Calculated properties

InGaZnO<sub>4</sub> in a low-density amorphous state at 4.75 g/cm³, In atom (bonded to 5 O; to 6 O without the defect; 2.46 Å from the defect) at interstitial H (charge +1; as a hydroxyl; nearest metals Zn at 2.4 Å, In at 2.5 Å, Zn at 2.8 Å, Zn at 2.9 Å and Ga at 3.2 Å); LAK on r2SCAN geometries (remark: such values missed their lab check, which had only other elements; a learned potential made the glass; includes a lasting rearrangement of the glass); ¹¹⁵In C_Q 155 MHz